DFT results

With HSE06 hybrid DFT, we obtain for a (210) slab of barium zirconium titanium oxide Ba2ZrTiO6 (Fm-3m) (a half layer of Ba2O2 termination above ZrTiO4, from the bulk band edges) an electron affinity of 2.01 eV.
With r2SCAN meta-GGA, we obtain for a (001) slab of SrZr(PO4)2 (P-1) (2 O termination above P) a surface energy γ of 0.61 J m⁻².